crystal & system & method & remark & ⁶⁷Zn C_Q [MHz] \\
\hline
a-InGaZnO4 (low density, 4.75 g/cc) & Zn atom (bonded to 4 O at 1.91 to 2.07 Å), defect-free, quenched sample 4 & HSE06 on r2SCAN geometries & such values missed their lab check; a learned potential made the glass & 21.7 \\